Task: estimate the MVS result for PtAgF₆ [R-3].
Answer: calculated band-gap energy 0.00 eV

Q: What does DFT-r2SCAN give for Sr₂Sn₃O₈ [C2/m]?
A: The cell volume per atom is 15.0 Å^3/atom.